Computed values

At the rev-vdW-DF2 level, MoF* on Mo(111) shows a shortest bond from adsorbate Mo to surface Mo of 2.45 Å, a shortest bond from adsorbate F to surface Mo of 2.14 Å and a Mo-F bond length within the adsorbate of 2.09 Å.